Simulation summary

## aqueous cleavage of the Si-O bond of Si(C2H5)(OH)2-OSiH3 (a cluster model of a low-k film or a silane's monolayer) by acid hydrolysis with H3O⁺, plus 3 explicit H2O, etchant conc. 1 M, proceeding associatively
ωB97M-V/SMD//B3LYP-D4 results
remark: this method missed its lab check; probably too high, as the hydronium must stay beside the bond
gas-phase electronic part of the Gibbs energy barrier at 25 °C: -9.2 kJ/mol
continuum solvation part of the Gibbs energy barrier at 25 °C: 35.2 kJ/mol
zero-point part of the Gibbs energy barrier at 25 °C: 5.6 kJ/mol
thermal enthalpy part of the Gibbs energy barrier at 25 °C: -4.9 kJ/mol
entropic (-TΔS) part of the Gibbs energy barrier at 25 °C: 64.3 kJ/mol

## aqueous-phase rupture of the Si–O linkage in SiF₃-OSiH₃, a cluster mimicking SiO₂, by a pair of HF molecules, 1 M pre-complexed etchant, +3 explicit H2O, associative route
ωB97M-V/SMD//B3LYP-D4 results
remark: this method missed its lab check
gas-phase electronic part of the Gibbs energy barrier at 25 °C: -11.8 kJ/mol
continuum solvation part of the Gibbs energy barrier at 25 °C: -12.1 kJ/mol
zero-point part of the Gibbs energy barrier at 25 °C: 1.7 kJ/mol
thermal enthalpy part of the Gibbs energy barrier at 25 °C: 0.4 kJ/mol
entropic (-TΔS) part of the Gibbs energy barrier at 25 °C: 50.3 kJ/mol

## the aqueous cleavage of the Si-F bond of Si(OH)3-F by water (helped by HF), 3 further explicit waters, etchant at 1 mol/L, associative path
ωB97M-V/SMD//B3LYP-D4 results
remark: this method missed its lab check
gas-phase electronic part of the Gibbs energy barrier at 25 °C: -6.7 kJ/mol
continuum solvation part of the Gibbs energy barrier at 25 °C: 9.7 kJ/mol
zero-point part of the Gibbs energy barrier at 25 °C: 13.8 kJ/mol
thermal enthalpy part of the Gibbs energy barrier at 25 °C: -5.5 kJ/mol
entropic (-TΔS) part of the Gibbs energy barrier at 25 °C: 63.9 kJ/mol

## the aqueous cleavage of the Si-N bond of Si(NH2)2F-NHSiH3 (a cluster model of silicon nitride) by H2PO4⁻, 3 further explicit waters, etchant at 1 mol/L, associative path
ωB97M-V/SMD//B3LYP-D4 results
remark: this method missed its lab check; probably overstates the barrier, as another protonated group would leave first; rough, as its top isn't a saddle; ωB97M-V's Si-N barriers are far below those from measured etch rates
gas-phase electronic part of the Gibbs energy barrier at 25 °C: 172.5 kJ/mol
continuum solvation part of the Gibbs energy barrier at 25 °C: -103.9 kJ/mol
zero-point part of the Gibbs energy barrier at 25 °C: -12.7 kJ/mol
thermal enthalpy part of the Gibbs energy barrier at 25 °C: 3.2 kJ/mol
entropic (-TΔS) part of the Gibbs energy barrier at 25 °C: -9.7 kJ/mol